Simulation summary

Compound; Space group; System; Method; Result
BaAuIn3; I4mm; neutral Ba-on-In antisite (4-fold site), 25-atom cell; HSE06; density of states within about 0.4 eV of the Fermi level 0.347 states/eV per atom
Ir3Sn7; No. 229; Fe_Ir, 1 in 12; HSE06; density of states within about 0.4 eV of the Fermi level 0.180 states/eV per atom
Pt4Pd4Bi; No. 139; -; r²SCAN; density of states within about 0.4 eV of the Fermi level 0.945 states/eV per atom
Cd5Sn3Se8; No. 166; -; GAM; density of states within about 0.4 eV of the Fermi level 0.155 states/eV per atom
SrPtNiGa2; No. 129; Ni_Ga[0] (4-fold site), 30-atom cell; r²SCAN; density of states within about 0.4 eV of the Fermi level 0.526 states/eV per atom
K3WS4; I-43m; neutral K vacancy, 32-atom cell; r²SCAN; density of states within about 0.4 eV of the Fermi level 0.523 states/eV per atom
SrY3Zn4; No. 123; V_Y[0] (site 3 of 3), 32-atom cell; r²SCAN; density of states within about 0.4 eV of the Fermi level 0.638 states/eV per atom
hcp Cu; -; under +1.5% of biaxial strain in the (0001) plane; LDA; density of states within about 0.4 eV of the Fermi level 0.308 states/eV per atom
RuSn2; No. 140; Fe_Ru, 1 in 8; r²SCAN; "density of states within about 0.4 eV of the Fermi level 0.567 states/eV per atom; spin polarisation near the Fermi level -9.21 %; net spin moment of the cell 2.862 μB; largest spin moment on one atom 2.682 μB"
MgY6Ru5; Immm; -; r²SCAN; density of states within about 0.4 eV of the Fermi level 0.587 states/eV per atom
Ti3SiN2; P63/mmc; Al substituting for Si, 1 in 8; r2SCAN+D3(BJ)-ATM; density of states within about 0.4 eV of the Fermi level 0.352 states/eV per atom
NbVB; I4/mmm; neutral Nb vacancy, 30-atom cell; PBEsol; density of states within about 0.4 eV of the Fermi level 0.513 states/eV per atom
Sn4AsTe7; No. 164; Br_Te (site 4 of 4), 1 in 21; r²SCAN; density of states within about 0.4 eV of the Fermi level 0.386 states/eV per atom
InAl5P4Sb2; P3m1; Sn substituting for Al (site 1 of 5), 1 in 15; r2SCAN+SOC; density of states within about 0.4 eV of the Fermi level 0.099 states/eV per atom
Mn2Rh9Ni; No. 123; -; N12; "density of states within about 0.4 eV of the Fermi level 1.418 states/eV per atom; spin polarisation near the Fermi level 28.03 %; largest spin moment on one atom 2.771 μB"
α-NbPd3; -; Li_Pd (site 1 of 2), 6.67% Li; HSE12s; density of states within about 0.4 eV of the Fermi level 0.397 states/eV per atom